At the r²SCAN with semicore states level, an O atom (bonded to 4 In at 2.21 to 2.25 Å) in glassy In<sub>2</sub>O<sub>3</sub> (defect-free, quenched sample 7) (remark: such values missed their lab check; a learned potential made the glass) shows a ¹⁷O NMR quadrupolar coupling parameter C_Q of 2.29 MHz.
At the r²SCAN on r²SCAN+rVV10 geometries level, the reaction In-O + NH3 → In-NH2 + H-O of one molecule with one In-O bond in InGaZnO<sub>4</sub> with an amorphous structure (mean over 3 typical bonds) (remark: barely checked against measurements; a learned potential made the glass; probably about 0.2 eV too low, to judge by coupled cluster on molecules; the search is unsure in glasses with a metal; at some sites the attacked bond doesn't fully break) shows a transition-state energy relative to the gas-phase molecule and pristine glass of 2.42 eV.
At the HSE06 on r²SCAN geometries level, a Ga atom (bonded to 4 O; 3.85 Å from the defect) at an O vacancy (charge 0; the missing O was bonded to 2 In and 1 Zn; nearest metals In at 2.0 Å, Zn at 2.3 Å, In at 2.6 Å, Zn at 2.6 Å and In at 3.0 Å) in amorphous In-Ga-Zn oxide (In:Ga:Zn = 2:1:3) (remark: such values missed their lab check; a learned potential made the glass; it may ionize in a larger cell) shows a C_Q (e²qQ/h) of ⁷¹Ga of 18.3 MHz.
At the HSE06-D3(BJ)//r²SCAN+rVV10 level, the etch step (*Si)(*SiH)Si(OH)2 + H2O(g) → (*SiH)Si(OH)3 + *SiH (H2O breaking the Si-Si back bond; once the site has reacted with 1 H2O) on hydrogen-terminated silicon (110) with one Si-H bond per top-layer atom (1.25 nm² cell) (remark: r2SCAN+rVV10 missed its lab check on barriers) shows a forward barrier from the adsorbed state of 1.12 eV, a TS energy relative to isolated reactants of 0.64 eV, a reverse activation barrier of 2.02 eV and an overall forward barrier (maximum energy rise between any two states in reaction order) of 1.12 eV.
According to r²SCAN+rVV10, a gain peak (mostly the bend of CH bonded to two C and Ru; the higher in wavenumber of 2 such) in the infrared difference spectrum (after less before, reacting groups only, field normal to the surface, 20 cm-1 line width) of the step Ru(EtCp)2 → C14H17Ru* + H* (Ru(EtCp)2 dissociates at a C-H bond of an ethyl's CH3) on Ir(111), with a quarter layer of O in fcc hollows (2×2) (1.0 nm² cell) (remark: not checked against measurements; the product may have lower forms) has an increase in I<sub>IR</sub> per cell, reported as one line of the same peak amplitude of 2.1 km/mol.
According to r²SCAN+rVV10, the band of the torsion of OH bonded to Si (mixed with the bend of OH bonded to Hf; one mode per cell) at the reacting site after the step O-HfI3* + H2O → O-HfI2(OH)* + HI (earlier: HfI4 binds at O-H and loses I as HI) on SiO<sub>2</sub>(101) (α-cristobalite, 4.9 single silanols/nm²) (1.6 nm² cell) (remark: not checked against measurements; the product may have lower forms; less sure, as it couples to atoms that were held) has an I<sub>IR</sub> per cell (E ⊥ surface) of 2.3 km/mol.
At the ωB97M-V/SMD//B3LYP-D4 level, the rupture of the Sc–O linkage of Sc(OH)<sub>2</sub>(H<sub>2</sub>O)–OSi(OH)<sub>3</sub> (a molecular model of scandium silicate) on reaction with HF in water (3 further explicit waters, etchant at 1 mol/L, a path on which the metal first binds the new group) (remark: this method missed its lab check; the metal has fewer neighbors than in many solids, so may react far more easily than its film; the metal may hold too few waters; ωB97M-V's barriers on metals are below measured ones; forms with a further bridge, which can be much lower, were left out) shows a ΔG‡ at 25 °C (maximum rise in G from the reactants or any prior minimum) of 54.4 kJ mol⁻¹ and a log10 of the Eyring rate constant per bond (s⁻¹) at 25 °C and 1 M etchant of 3.3.
According to B3LYP-D4/C-PCM, the second transition state in the aqueous oxidation of the Si-Si bond of SiH2(OH)-SiH3 (a cluster model of silicon) by H2O2 with F⁻ (3 further explicit waters, etchant at 1 mol/L, its parts already together, multistep oxidation; at this point: 2 H transfers) has a Si-Si bond distance (bond to the leaving group) of 2.374 Å and an imaginary-mode frequency ν<sub>i</sub> (magnitude) of 354 cm^-1.
At the harmonic transition-state theory on optB88-vdW//rev-vdW-DF2 level, Si<sub>2</sub>Cl<sub>6</sub>* dissociation to SiCl<sub>2</sub>SiCl<sub>3</sub>* + Cl* on the (111) face of Si-terminated C54 TiSi<sub>2</sub> carrying 8.8 Cl per nm² (1.36 nm² cell) (remark: the same calculation in rev-vdW-DF2 missed its lab check on clean surfaces' barriers; the layer has a lower arrangement that the search missed; the surface itself rearranges; counts from the reactant's rearranged layer; the search may have missed a lower arrangement of the layer; may include a further rebuilding of the surface; may be too fast, as any rise to the separated fragments isn't counted) shows a log₁₀ of the reaction probability per gas-surface collision at 300 °C, without blocking by the layer of -16.1.
According to r2SCAN meta-GGA, Ti substituting for Al at the coincidence interface of Al3Sc(111) with Ti-terminated TiN(111) (one solute atom per 0.87 nm², matched at 1:4 surface cells, rotated by 0°, TiN strained by -3.4% and -3.4%) (remark: not checked against measurements; an idealized interface, with no sites tried inside the TiN) has an impurity segregation energy at the most favourable site with respect to a substitutional lattice site in bulk Al<sub>3</sub>Sc (negative = exothermic) of -0.05 eV.
At the r²SCAN-D4//ωB97X-D3(BJ) level, the reactant complex of the gas-phase ligand exchange Ni(acac)2 + Al(CH3)2Cl → Ni(acac)Cl + Al(acac)(CH3)2 (triplet; acac: acetylacetonate) (remark: not checked against measurements; a ground state's spin is unsure) shows an enthalpy change from the free reactants at 298 K of -132.0 kJ mol⁻¹.
At the r²SCAN on r²SCAN+rVV10 geometries level, the adsorbed product of the step GeH4 → GeH3* + H* on bare Co(0001) (coverage 1.19 per nm²) (remark: the product may have lower forms) shows a surface work function in the presence of the adsorbate of 4.47 eV.
According to rev-vdW-DF2 on r²SCAN+rVV10 geometries, the reaction Hf-O + NH3 → Hf-NH2 + H-O of one molecule with one Hf-O bond in HfAl<sub>2</sub>O<sub>5</sub> with an amorphous structure (at one 3.89 Å bond picked for a low transition state, with the attacked Hf bonded to 6 O, and the leaving O to 1 Al and 2 Hf at angles of 64°, 67° and 134° to the bond) (remark: not checked against measurements; a learned potential made the glass; other bonds change too; the search is unsure in glasses with a metal; counted from a lower form of the glass) has a reactant complex energy with respect to the isolated molecule and the empty glass of -0.45 eV.
At the RPBE//rev-vdW-DF2 level, the reaction SiClF* → SiF* + Cl* on Mo/Si-terminated tetragonal MoSi2(110) (remark: not checked against measurements) shows a reaction energy with each species adsorbed separately of -0.21 eV.
At the r²SCAN on HSE06 geometries level, C on O's site next to Y on Al's site in α-Al2O3 [R-3c] (charge +3, spin 1/2, about C1 symmetry) shows a net unpaired spin on all aluminum atoms combined of 0.07 electrons, a net unpaired spin on all carbon atoms combined of 0.62 electrons, a net unpaired spin on all oxygen atoms combined of 0.28 electrons and a net unpaired spin on all yttrium atoms combined of 0.04 electrons.
At the r2SCAN meta-GGA level, a Zn atom (bonded to 4 O; 2.77 Å from the defect) at an O vacancy (charge +2; the missing O was bonded to 1 Ga and 2 Zn; nearest metals Ga at 2.4 Å, Zn at 2.7 Å, Zn at 2.7 Å, Zn at 2.7 Å and Zn at 2.8 Å) in a-Ga-Zn-O (cation ratio Ga:Zn = 1:5) (remark: such values missed their lab check; a learned potential made the glass; the sign means little, as η is near 1) shows a ⁶⁷Zn quadrupole coupling constant (C_Q) of 29.1 MHz and an electric-field-gradient (EFG) asymmetry η of 0.98.
According to HSE06 hybrid DFT, a nearest-neighbor Sr<sub>Hf</sub>–C<sub>O</sub> pair in ordered Hf<sub>0.5</sub>Zr<sub>0.5</sub>O<sub>2</sub> [Pc, No. 7] (polar orthorhombic phase, Hf and Zr in alternate (001) planes, charge -1, spin 1/2, on the O site with 2 Hf and 1 Zr at a mean 2.11 Å, about C1 symmetry, nucleus: O with 2 Zr at 2.05 to 2.18 Å and 1 Hf at 2.12 Å, 2.83 Å from the atom with the most spin) has a ¹⁷O A-tensor eigenvalue of smallest magnitude of -9.16 MHz, an oxygen-17 hyperfine interaction tensor eigenvalue with the middle absolute value of -9.33 MHz, a ¹⁷O A-tensor eigenvalue of largest magnitude of -20.2 MHz and a core-polarization contribution to the ¹⁷O isotropic hyperfine coupling constant of 2.66 MHz.
At the PBEsol on HSE06 geometries level, Mg on Ga's site next to Zn on Ga's site in wurtzite GaN [P63mc] (charge -1, spin 1/2, about C1 symmetry, nucleus: Ga with 4 N at 1.92 to 1.96 Å, 3.64 Å from the atom with the most spin) (remark: the isotropic part lacks core polarization) shows a ⁶⁹Ga isotropic hyperfine coupling of -22.5 MHz and a b(⁶⁹Ga) (axial hf term, A∥ = a + 2b) of 0.67 MHz.
At the r2SCAN meta-GGA level, Ni substituting for Ru at the coincidence interface of RuAl(110) with Si-terminated 3C-SiC(111) (substituting on the most compressed Ru site, one solute atom per 1.64 nm², matched at 13:20 surface cells, rotated by 16.1°, SiC strained by 0.8% and -1.3%) (remark: not checked against measurements; an idealized interface, with no sites tried inside the SiC) shows a solute segregation energy, referenced to a substitutional site in bulk RuAl (negative values favour segregation) of 0.00 eV.
At the r²SCAN+rVV10 level, a Pca2_1 HfO<sub>2</sub>(111) ferroelectric capacitor with Cr(111) electrodes under short-circuit boundary conditions (6 cation planes thick, bcc Cr strained to fit the film, abrupt single-domain model, polarization counted from cubic fluorite) (remark: not checked against measurements) shows a lowest eigenvalue of the in-plane strain tensor of the electrode matched to the film (tension positive) of 2.8 % and a maximum in-plane principal strain applied to the electrode to match the film (positive for tension) of 5.6 %.
According to HSE06 on r²SCAN geometries, an O atom (bonded to 2 In and 2 Zn; 3.94 Å from the defect) at interstitial H (charge -1; as a hydroxyl; nearest metals Zn at 2.5 Å, Zn at 2.6 Å, Zn at 2.6 Å, In at 2.7 Å and In at 2.7 Å) in a-In-Zn-O (cation ratio In:Zn = 1:2) (remark: such values missed their lab check; a learned potential made the glass; it may ionize in a larger cell; metals trap two of the electrons, and in HSE06 such forms are almost never as stable as charge +1; includes a lasting rearrangement of the glass) has a ¹⁷O NMR quadrupolar coupling parameter C_Q of -1.11 MHz.
At the HSE06 hybrid DFT level, substitutional W on an Ga site near the amorphous Al<sub>2</sub>O<sub>3</sub>/amorphous InGa<sub>3</sub>Zn<sub>2</sub>O<sub>8</sub> interface (0.6 Å into the amorphous InGa3Zn2O8 from interface 1, at a site bonded to 4 O) (remark: one site in one model; shallow levels aren't counted; includes a wider rearrangement of the stack; a lower state of another sort isn't counted) shows a charge state stable throughout the band gap of amorphous InGa<sub>3</sub>Zn<sub>2</sub>O<sub>8</sub> of 3 e.
According to HSE06 on r²SCAN+rVV10 geometries, zincblende Zn<sub>0.67</sub>Mg<sub>0.33</sub>O with 8.33% of the anion sites occupied by Se (stress-free, one quasi-random Zn32Mg16O44Se4 cell) (remark: this method missed its lab check) has a calculated band gap (counting any defect levels) of 1.97 eV.
According to PBEsol on HSE06 geometries, Zn on Si's site in 3C-SiC [F-43m] (3C polytype, charge 0, spin 1, about C3v symmetry, nucleus: Si with 4 C at 1.84 to 1.90 Å, 3.74 Å from the atom with the most spin, mean of 3 alike) (remark: the isotropic part lacks core polarization) has an isotropic HFCC of ²⁹Si of -1.10 MHz and an axial spin-dipolar term b of the ²⁹Si A-tensor (A∥ = a<sub>iso</sub> + 2b) of -0.75 MHz.
At the r²SCAN ΔSCF on r²SCAN+rVV10 geometries level, a surface F atom (bonded to Zn, and to Al of the adsorbate; 0.1 Å above the adsorbate-free surface's top heavy atom) beside reacted AlCl3 (split into AlCl2 (on F and O) and Cl (on Zn)) on wurtzite ZnO(10-10) face after fluorination to 11.9 F atoms per nm² (coverage 0.75 per nm²) (remark: its lab check passed, but had no case like this; the surface is metastable, as it has a lower form; other products may be lower) shows a F 1s binding energy (referenced to the vacuum level of the adsorbate-free surface, calibrated to one measured line) of 692.42 eV.
According to PBEsol ΔSCF on r²SCAN+rVV10 geometries, a surface Ti atom (bonded to 5 O, and to O of the adsorbate; 0.7 Å below the adsorbate-free surface's top heavy atom) beside intact adsorbed CF3COOH on clean (101)-oriented anatase-type TiO<sub>2</sub> surface (coverage 0.86 per nm²) (remark: its lab check passed, but had no case like this; its calibration, in a metal, may not carry over; less sure for a transition metal in a compound) has a Ti 2p3/2 binding energy (referenced to the vacuum level of the adsorbate-free surface, calibrated to one measured line) of 463.09 eV.
At the r²SCAN+rVV10 level, the band of the rock of CH3 bonded to N (mixed with the antisymmetric deformation of CH3 bonded to N; the highest in wavenumber of 3 such; 4 modes per cell) at the reacting site after the step Hf(NMe2)4 → Hf(NMe2)3* + NMe2* on Ge(100)-p(2×2) (clean, buckled dimers) (1.3 nm² cell) (remark: the product may have lower forms) shows a harmonic frequency ω of the band's lowest-frequency mode of 1236 cm^-1 and a highest harmonic normal-mode frequency within the band of 1280 cm^-1.
According to r2SCAN meta-GGA, F bound to the N vacancy in Ta<sub>4</sub>N<sub>5</sub> [I4/m, No. 87] (the lowest of the inequivalent N sites) (remark: not checked against measurements; includes the vacancy's move to another kind of site) has a log10 of the vacancy concentration per host atom required to trap 50% of the F at 100 °C of -41.6, a log10 of the vacancy concentration per host atom required to trap 50% of the F at 400 °C of -23.0 and a log10 of the vacancy concentration per host atom required to trap 50% of the F at 800 °C of -14.4.
According to r²SCAN+rVV10, the reaction Sn* + 4 CH3SH(g) → Sn vacancy holding 4 H + Sn(SCH3)4(g) at a top Sn atom (originally bonded to 5 O) on bare (110) surface of rutile SnO<sub>2</sub> (1.29 nm² cell) (remark: this method missed its lab check on which materials etch; sensitive to the slab's thickness) has an energy of the overall reaction per atom removed of -2.19 eV.
At the r²SCAN with half a core hole level, an O atom (of a hydroxyl; neighbours Ga at 1.93 Å (which has 4 O), In at 2.33 Å (6 O), In at 2.60 Å (6 O); H at 0.973 Å; 0.97 Å from the defect) at interstitial H (charge +1; as a hydroxyl; nearest metals Ga at 2.4 Å, Zn at 2.7 Å, In at 2.7 Å, Ga at 2.8 Å and In at 3.2 Å) in amorphous In-Ga-Zn oxide (In:Ga:Zn = 3:2:1) (1 eV broadening, energy scale calibrated to ZnO's measured peak) (remark: not checked against measurements; a learned potential made the glass) shows an O K-edge XANES peak height (absolute cross section, peak 1 of 2) of 1.40 Mb and a peak absorption cross section at the oxygen K edge (2nd peak out of 2) of 0.44 Mb.
According to r²SCAN+rVV10//rev-vdW-DF2, AlHCp adsorbed on Al/Cu-terminated θ-CuAl2(101) (remark: the same calculation in rev-vdW-DF2 missed its lab check; some starts fell apart, so it may be short-lived) has a formation energy referenced to solid Al and gas-phase CH<sub>4</sub> and H<sub>2</sub> of 5.62 eV.
According to DD-RSH-CAM, Pt on Zr's site in ZrSiO4 [I41/amd] (remark: this charge state isn't settled) has a nearest-neighbour distance d<sub>NN</sub> of Pt (neighbour: O), charge +2 of 1.88 Å, a Pt displacement from the ideal lattice site, charge state +2 of 0.51 Å, a nearest-neighbour distance d<sub>NN</sub> of Pt (neighbour: O), charge +1 of 1.94 Å, a Pt displacement from the ideal lattice site, charge state +1 of 0.48 Å, a nearest-neighbour distance d<sub>NN</sub> of Pt (neighbour: O), charge 0 of 1.94 Å and a Pt displacement from the ideal lattice site, charge state 0 of 0.49 Å.